DFT results

| Compound | Space group | Case | Theory | Remark | Result |
|---|---|---|---|---|---|
| Al₃CuPt(11-20) slab | P3m1 | 4.2 Å thick film | DFT (PBEsol) | - | avg. NN distance r_NN 2.502 Å; vertical distance between the film's topmost and bottommost nuclei 2.231 Å; closest atom–atom distance 2.487 Å |
| Cd5S2SeTe2 | R3m | - | SevenNet-l3i5 (machine-learned potential) | - | Hill-averaged shear modulus G_H 13.60 GPa; Hill Young's modulus E_H 36.75 GPa; elastic tensor component C11 62.59 GPa; elastic tensor component C12 32.82 GPa; elastic tensor component C13 27.72 GPa; elastic tensor component C33 68.26 GPa |
| Al₅P₄As(11-20) slab | R3m | 7.9 Å thick film | SevenNet-l3i5 (machine-learned potential) | - | surface energy σ 0.84 J/m² |
| MoNaO₂(11-20) slab | R-3m | 5.6 Å thick film | RPBE | doubtful: it includes the strain energy of another functional's geometry | surface energy σ 0.57 J/m² |
| In₂MgSb | Cm | - | SevenNet-0 (machine-learned potential) | - | ΔH_f -0.05 eV per atom |
| WSSe | - | ultrathin sheet | DFT (r2SCAN) | - | unit-cell edge length a 3.246 Å; thickness between the outermost atoms 3.220 Å |
| ThCr2Si2-type Co₂ScSi₂(100) slab | - | 7.5 Å thick film | DFT (PBE) | - | electronic DOS in a window of about ±0.2 eV centered on the Fermi energy 0.676 states/eV per atom |
| wurtzite SiC(10-10) slab | - | 8.0 Å film with H-terminated surfaces | DFT (PBEsol) | - | EA 2.11 eV |